Calculated properties

formula & symmetry & system & functional & mean distance to the nearest neighbour [Å] & distance between the film's outermost nuclei [Å] & shortest distance between two atoms [Å] \\
\hline
tetragonal niobium monophosphide(1 1 0) surface & I4_1md, no. 109 & 7.0 Å thick & PBEsol & 2.449 & 5.965 & 2.376 \\
orthorhombic Ti2IrCo2Al(0 1 0) surface & Amm2, no. 38 & 5.6 Å thick & PBEsol & 2.429 & 4.250 & 2.326 \\
rhombohedral CuAl7(11-20) surface & R-3m, no. 166 & 7.1 Å thick & PBE & 2.691 & 5.618 & 2.494 \\
hexagonal zirconium(III) nitride(10-10) surface & P6_3/mmc, no. 194 & 11.0 Å thick & PBEsol & 2.235 & 9.610 & 2.190 \\